Simulation summary

B2 CoFe by HISS (remark: without LO-TO splitting) → top optical phonon 284 cm⁻¹
Ba2PdO4 (Cmmm) by r2SCAN+D3(BJ) (remark: without LO-TO splitting) → top optical phonon 494 cm⁻¹
AlBiGaP (Pmm2) by DFT (r2SCAN) (remark: without LO-TO splitting) → top optical phonon 383 cm⁻¹
Bi2PY3 (P-3m1) by MACE-MPA-0 (machine-learned potential) (remark: without LO-TO splitting) → top optical phonon 233 cm⁻¹
MgLaNi2P2 (P-3m1) by SevenNet-l3i5 (machine-learned potential) (remark: without LO-TO splitting) → top optical phonon 306 cm⁻¹
Al2As3In2N (Amm2) by DFT (PBEsol) (remark: without LO-TO splitting) → top optical phonon 597 cm⁻¹
BaISe (Immm), in the BaTeI lattice by DFT (PBEsol) (remark: without LO-TO splitting) → top optical phonon 280 cm⁻¹
B3 MgSe, +0.75% (111) biaxial strain by PBEsol+D3 (remark: without LO-TO splitting) → top optical phonon 287 cm⁻¹